Task: estimate the DFT-r2SCAN result for Ba4OF6 [P42/nmc].
Answer: main component V_zz of the EFG tensor at Ba -10.9 ×10²¹ V/m², asymmetry parameter of the electric field gradient at Ba 0.49, magnitude of the Ba quadrupole coupling constant 62.4 MHz, position of the highest-frequency peak in the barium NQR spectrum 32.4 MHz, main component V_zz of the EFG tensor at O 1.50 ×10²¹ V/m² and asymmetry parameter of the electric field gradient at O 0.00

Task: estimate the DFT-r2SCAN result for Ti2AgC [P63/mmc].
Answer: main component V_zz of the EFG tensor at C 0.17 ×10²¹ V/m² and asymmetry parameter of the electric field gradient at C 0.00